First-principles data

| compound | system | functional | remark | result |
|---|---|---|---|---|
| SiO₂(101) surface (α-cristobalite) bearing 4.9 OH/nm² as single silanols | reaction O-H* + HfCp(NMe2)3 → O-Hf(NMe2)3* + CpH (first ligand exchange), 1.63 nm² cell | r2SCAN+rVV10 | this method missed its lab check on barriers; a higher saddle may lie on the way; other bonds change too | backward barrier from the adsorbed products 1.23 eV |
| pristine IrO₂(110) surface | etch step CF4(g) → CF3 (on 1 Ir and 1 O) + F (on 1 Ir) (CF4 breaking its C-F bond), 1.20 nm² cell | RPBE//r2SCAN+rVV10 | not checked against measurements; a structure isn't fully relaxed; its electronic state is in doubt | reverse activation barrier, E_a,rev 2.67 eV |
| (0001) surface of ruthenium carrying 1.0 F per nm² on the terrace | etch step *RuF4 + *F → RuF5(g) (the Ru is an adatom, and takes F from the terrace), 1.01 nm² cell | RPBE//r2SCAN+rVV10 | not checked against measurements; other bonds change too | backward barrier from the adsorbed product state 0.85 eV |
| a Si dangling bond (backed by two O and one Si) near the interface of SiO2 on Si(001) (model 2) | 0.9 Å into the amorphous SiO2 from interface 1, total charge 0, reaction: Si• + H2O → Si-OH + H | HISS | one path at one site in one model; the bonds that change differ from those named; not checked against measurements | reverse energy barrier 0.85 eV |
| (2×1)-reconstructed Si(100) carrying one H on every dimer atom | etch step (*Si)SiCl3 + Cl(g) → *Si• + SiCl4(g) (Cl• breaking the last Si-Si back bond; once the site has reacted with 2 HCl), 1.18 nm² cell | rev-vdW-DF2//r2SCAN+rVV10 | r2SCAN+rVV10 missed its lab check on barriers; a barrierless path may exist; its electronic state is in doubt; semilocal DFT tends to lower or remove radicals' barriers; the saddle covers only a later part of the step; the saddle covers only part of the step | backward barrier from the adsorbed product state 1.32 eV |
| adsorbate-free α-Al₂O₃(0001) surface | reaction MoF6 → MoF5* + F* (dissociative adsorption), 1.37 nm² cell | r2SCAN+rVV10 | this method missed its lab check on barriers; a barrierless path may exist; a lower path may exist; other bonds change too; the path was followed in a higher electronic state; the saddle covers only part of the step; the saddle may be that of another motion | barrier for the reverse reaction 3.70 eV |
| N DB with two Si back bonds and one Al back bond near the Si₃N₄/Al₀.₂₅Ga₀.₇₅N interfaces on the polar faces | 1.2 Å into the amorphous Si3N4 from interface 1, the metal face, (0001), of Al0.25Ga0.75N against Si3N4, total charge 0, reaction: N• + H2 → N-H + H | LC-ωPBE | one path at one site in one model; the released atom ends up bonded, not free; an end point may not be fully relaxed; more than one step, with one saddle converged; the path dips below its end; no saddle lies above both ends; not checked against measurements | reverse energy barrier 0.89 eV |
| oxygen vacancy near the a-HfO₂/a-InGaZnO₄ interface | 0.0 Å into the amorphous HfO2 from interface 1, total charge +1, reaction: H in the O vacancy → the vacancy + H on a nearby anion | HISS | one path at one site in one model; an end point may not be fully relaxed; may include a change elsewhere in the stack; more than one step, with one saddle converged; not checked against measurements | reverse energy barrier 1.46 eV |
| •C≡C3 dangling-bond defect centered on a top-layer Si site near the SiO₂/4H-SiC{0001} interface (model 4) | 0.9 Å into the 4H-SiC from interface 1, the Si face, (0001), of 4H-SiC against SiO2, total charge 0, reaction: C-H + H2O → C-OH + H2 | DFT-r2SCAN | one path at one site in one model; the products have a lower arrangement; not checked against measurements | reverse energy barrier 1.73 eV; ΔE_rxn 2.95 eV |
| oxygen vacancy near the a-SiO₂/a-InGaZnO₄ interface (model 2) | 6.6 Å into the amorphous InGaZnO4 from interface 1, total charge +2, reaction: H in the O vacancy + H on a nearby anion → the vacancy + H2 | HISS | one path at one site in one model; the end is hardly a minimum; not checked against measurements | reverse energy barrier 0.01 eV |
| aminated monoclinic HfO2(001), with 3.8 bridging NH2 and 3.8 bridging OH per nm² | etch step *Hf + *OH + HF(g) + H2O(g) → *Hf-F + H2O(g) + H2O(g) (HF turning OH into H2O, with H2O as the proton's relay), 1.06 nm² cell | RPBE//r2SCAN+rVV10 | not checked against measurements; a barrierless path may exist; other bonds change too; the surface is metastable, as it has a lower form | backward barrier from the adsorbed product state 0.87 eV; overall energy barrier, desorption included (largest energy rise from any state to any later state) 0.40 eV |
| an O vacancy near the interface of amorphous HfO2 on amorphous In3GaZn2O8 | 0.5 Å into the amorphous In3GaZn2O8 from interface 2, total charge 0, reaction: the O vacancy + H2 → 2 H on its cations | DFT-HSE06 | one path at one site in one model; may include a change elsewhere in the stack; not checked against measurements | reverse energy barrier 1.18 eV |
| clean AlN(10-10) | etch step *AlCl + HCl(g) → *AlCl-Cl + H (on 1 N) (HCl splitting its H-Cl bond; once the site has reacted with 1 HCl), 0.93 nm² cell | rev-vdW-DF2//r2SCAN+rVV10 | not checked against measurements; a barrierless path may exist; a higher saddle may lie on the way; other bonds change too; the product isn't quite the equation's; the saddle covers only a later part of the step; the saddle covers only part of the step | reverse activation barrier 0.03 eV |
| regular bond between two silicon atoms near the Si(001)/Si₄O₅N₂ interface | 0.1 Å into the amorphous Si4O5N2 from interface 2, total charge 0, reaction: Si-Si + HF → Si-F + H-Si | DFT-r2SCAN | one path at one site in one model; not checked against measurements | reverse energy barrier 1.04 eV |
| otherwise hydrogen-terminated Si(001) 2x1 surface with non-rebonded SB-type steps | reaction CH3* + H* → CH4(g) (recombinative desorption) at two neighbouring atoms of a step's edge (Si-CH3 and Ge-H), 4.73 nm² cell | rev-vdW-DF2//r2SCAN+rVV10 | r2SCAN+rVV10 missed its lab check on barriers; a spin crossing wasn't calculated; a state with two lone dangling bonds may have a lower, spin-polarized form; its electronic state is in doubt | backward barrier from the adsorbed products 0.99 eV |